First-principles data

PtS2 (P-3m1), free-standing 2D crystal, 5-layer stack by PBE+D3(BJ) → ionization potential (IP) 5.2 eV
ordered Mg0.5Cd0.5Te (P3m1), (11-20) facet, 4.6 Å thick by DFT (LDA) → ionization potential (IP) 5.9 eV
ordered In0.8Al0.2P0.6Sb0.4 (Cm), (010) facet, 8.5 Å thick by DFT-HSE06 → ionization potential (IP) 5.4 eV
Sc4O3Se2S (C2), (100) facet, 8.8 Å thick by r2SCAN+D3(BJ) (remark: doubtful: the cells may differ in a second way, such as a distortion that only some of them made, so their differences needn't come from the stated change) → ionization potential (IP) 6.1 eV